First-principles data

Formula	Symmetry	Functional	Mean high-frequency relative permittivity	Directionally averaged long-wavelength refractive index
K₂Y₂S₃O	Pm	DFT-PBEsol	4.663	2.159